Calculations on the reaction O-H* + O-Hf(NMe2)3* → (O)2Hf(NMe2)2* + HNMe2 (later ligand exchange; following O-H* + Hf(NMe2)4 → O-Hf(NMe2)3* + HNMe2; the grafted Hf is bonded to two O of the surface) on hydroxylated monoclinic ZrO2(-111) with 4.5×10¹⁴ cm⁻² bridging OH groups (cell cross-section 1.33 nm² parallel to the surface) with r2SCAN+rVV10 (remark: not checked against measurements) yield a reaction energy (to the separated products, at the best site found) of 0.97 eV.
With a collision-limit estimate on ωB97M-V//PBE0-D3(BJ) with Lindemann falloff, we obtain for the gas-phase reaction cyclo[C(CH3)(SiH3)CHCHCHCH] → MeCp + SiH3 (remark: not checked against measurements) a log10 of an upper bound on the rate constant in s⁻¹ (300 °C, in 100 Pa of N2) of -6.1.